Calculated properties

We ran MS1 on Sc6As4TeS (C2/m) and found that its density of electronic states g(E) within roughly 0.4 eV on either side of the Fermi level is 0.328 states/eV per atom and its energy relative to the composition-weighted average of Sc3As2S and Sc3As2Te in their Immm forms is 4.483 meV per atom.

We ran PBEsol on an I atom occupying a Te lattice site (site 1 of 2) in Sc6As2Te3Se (P-1, #2) (sublattice concentration 1/9) and found that its density of electronic states g(E) within roughly 0.4 eV on either side of the Fermi level is 0.502 states/eV per atom.

When Zr2ZnN (P63/mmc) is calculated with HSE06, the density of electronic states g(E) within roughly 0.4 eV on either side of the Fermi level is 0.346 states/eV per atom.

We ran r2SCAN on Mo substituting for Ta (site 4 of 5) in Ta5NbC3 (P3m1) (1 in 20) and found that its density of electronic states g(E) within roughly 0.4 eV on either side of the Fermi level is 0.287 states/eV per atom.

We ran r²SCAN+rVV10 on a Fe atom occupying a Rh lattice site in LiRhGa2 (Fm-3m, #225) (sublattice concentration 1/8) and found that its density of electronic states g(E) within roughly 0.4 eV on either side of the Fermi level is 0.358 states/eV per atom, its spin polarisation in the vicinity of the Fermi level is -4.87 % and its maximum spin magnetic moment on a single atom is 2.349 μ_B.

When Cs2NaVI6 (P-3m1) is calculated with optPBE-vdW, the density of electronic states g(E) within roughly 0.4 eV on either side of the Fermi level is 0.421 states/eV per atom, the spin polarisation in the vicinity of the Fermi level is 96.04 % and the maximum spin magnetic moment on a single atom is 1.965 μ_B.

When a Zn atom occupying an Au lattice site (site 2 of 2) in SrAuAs (P-6m2, #187) (sublattice concentration 1/12) is calculated with HSE06, the density of electronic states g(E) within roughly 0.4 eV on either side of the Fermi level is 0.172 states/eV per atom.

When Pt2NiCu2Al7 (Cm, #8) is calculated with LDA, the density of electronic states g(E) within roughly 0.4 eV on either side of the Fermi level is 0.413 states/eV per atom.

We ran HSE06 on a Cd atom occupying a Zn lattice site in BaPtZn (P63/mmc, #194) (sublattice concentration 1/12) and found that its density of electronic states g(E) within roughly 0.4 eV on either side of the Fermi level is 0.356 states/eV per atom.

We ran r2SCAN on a neutral In-site vacancy in Zr6MnIn2 (P-62m, #189) (27-atom simulation cell) and found that its density of electronic states g(E) within roughly 0.4 eV on either side of the Fermi level is 1.110 states/eV per atom.

We ran LDA on a Ga atom occupying a Si lattice site (next to 3 Si and 6 Y) in Y3Si4 (Cmcm, #63) (12.5% Ga doping) and found that its density of electronic states g(E) within roughly 0.4 eV on either side of the Fermi level is 0.467 states/eV per atom.

We ran r2SCAN on MnZn12 (Im-3, #204) and found that its density of electronic states g(E) within roughly 0.4 eV on either side of the Fermi level is 0.355 states/eV per atom, its spin polarisation in the vicinity of the Fermi level is -9.72 % and its maximum spin magnetic moment on a single atom is 3.559 μ_B.

When a W atom occupying a Cr lattice site in C11b Cr2Al (I4/mmm, #139) (sublattice concentration 1/18) is calculated with HISS, the density of electronic states g(E) within roughly 0.4 eV on either side of the Fermi level is 0.403 states/eV per atom.

When a Rh atom occupying an Ag lattice site in Ti2Ag (I4/mmm, #139) (sublattice concentration 1/9) is calculated with HSE06, the density of electronic states g(E) within roughly 0.4 eV on either side of the Fermi level is 0.402 states/eV per atom.

When V3B2 (Cmcm, #63) is calculated with LDA, the density of electronic states g(E) within roughly 0.4 eV on either side of the Fermi level is 0.609 states/eV per atom.

When VPt5Ni6 (Immm, #71) is calculated with r2SCAN, the density of electronic states g(E) within roughly 0.4 eV on either side of the Fermi level is 1.277 states/eV per atom, the G_VRH is 90.48 GPa, the Hill-averaged Young's modulus is 242.1 GPa, the Poisson's ratio from the Hill-averaged bulk and shear moduli is 0.338, the polycrystalline longitudinal elastic wave velocity vl is 4.958 km s⁻¹ and the transverse acoustic velocity vT in polycrystalline form is 2.455 km s⁻¹.

We ran HSE03 on a Br atom occupying an O lattice site (6-fold site) in SrCu2O3 (Pmmn, #59) (sublattice concentration 1/24) and found that its density of electronic states g(E) within roughly 0.4 eV on either side of the Fermi level is 0.264 states/eV per atom.

We ran LDA on Ti8Al4C3N (P2/m, #10) and found that its density of electronic states g(E) within roughly 0.4 eV on either side of the Fermi level is 0.408 states/eV per atom.

When ZrFe3Ge2 (P63/mmc, #194) is calculated with r2SCAN, the density of electronic states g(E) within roughly 0.4 eV on either side of the Fermi level is 0.648 states/eV per atom, the spin polarisation in the vicinity of the Fermi level is -12.65 % and the maximum spin magnetic moment on a single atom is 2.827 μ_B.

We ran PBEsol on a Ga atom occupying a Zn lattice site in Ca2MgZn3 (R-3m, #166) (sublattice concentration 1/12) and found that its density of electronic states g(E) within roughly 0.4 eV on either side of the Fermi level is 0.573 states/eV per atom.

When a Cr atom occupying an Au lattice site in Nb3Au2 (I4/mmm, #139) (sublattice concentration 1/10) is calculated with HSE06, the density of electronic states g(E) within roughly 0.4 eV on either side of the Fermi level is 0.503 states/eV per atom, the spin polarisation in the vicinity of the Fermi level is 2.38 %, the total magnetization of the cell is 4.403 μ_B and the maximum spin magnetic moment on a single atom is 4.009 μ_B.

When a neutral Zr-site vacancy in Mg3Zr2Ga3 (Pmmm, #47) (32-atom simulation cell) is calculated with rSCAN, the density of electronic states g(E) within roughly 0.4 eV on either side of the Fermi level is 0.339 states/eV per atom.

When Ga substituting for Ge (site 1 of 2) in SrLaRu2Ge2 (P4mm) (1 in 8) is calculated with r²SCAN+SOC, the density of electronic states g(E) within roughly 0.4 eV on either side of the Fermi level is 0.595 states/eV per atom.

We ran PBEsol on an O atom occupying a C lattice site (next to 6 Zr) in ZrTaCSn (P-3m1, #164) (sublattice concentration 1/8) and found that its density of electronic states g(E) within roughly 0.4 eV on either side of the Fermi level is 0.412 states/eV per atom.

When a Mo atom occupying a Ti lattice site (next to 8 Al and 4 Ti) in Ti3InAl2 (P4/mmm, #123) (sublattice concentration 1/12) is calculated with LDA, the density of electronic states g(E) within roughly 0.4 eV on either side of the Fermi level is 0.816 states/eV per atom.

We ran mBEEF on a Mo atom occupying a Fe lattice site in HfFeAl5 (P4/mmm, #123) (sublattice concentration 1/4) and found that its density of electronic states g(E) within roughly 0.4 eV on either side of the Fermi level is 0.430 states/eV per atom.

When a W atom occupying a Mo lattice site in Nb2MoSi2 (P4/mbm, #127) (sublattice concentration 1/6) is calculated with PBEsol, the density of electronic states g(E) within roughly 0.4 eV on either side of the Fermi level is 0.624 states/eV per atom.

We ran r²SCAN+rVV10 on La4PtNiPd2 (Pmm2, #25) and found that its density of electronic states g(E) within roughly 0.4 eV on either side of the Fermi level is 0.729 states/eV per atom and its energy relative to the composition-weighted average of La4PtPd3 and La4PtNi3 in their Pmm2 forms is 6.967 meV per atom.

When Ag3Pd3Sn2 (Pmm2) is calculated with HSE06, the density of electronic states g(E) within roughly 0.4 eV on either side of the Fermi level is 0.313 states/eV per atom.

When a Pt atom occupying a Rh lattice site (site 1 of 2) in Ti6Rh7Al16 (Fm-3m, #225) (sublattice concentration 1/7) is calculated with PBEsol, the density of electronic states g(E) within roughly 0.4 eV on either side of the Fermi level is 0.493 states/eV per atom.

We ran PBEsol on In2BNP2 (P3m1) and found that its density of electronic states g(E) within roughly 0.4 eV on either side of the Fermi level is 0.106 states/eV per atom.

We ran r2SCAN on Y3RhPd2InSn2 (Cm, #8) and found that its density of electronic states g(E) within roughly 0.4 eV on either side of the Fermi level is 0.493 states/eV per atom.